{"compound": "α-cristobalite SiO2(101) with 4.9 single silanols per nm²", "system": "C atom (bonded to 2 H, C and In; one of 3 alike) of intact adsorbed InEt3, coverage 0.61 per nm²", "method": "PBEsol ΔSCF on r2SCAN+rVV10 geometries", "remark": "its lab check passed, but had no case like this", "C 1s XPS peak position on a binding-energy scale zeroed at the adsorbate-free surface's vacuum level and calibrated with one measured line [eV]": 288.83}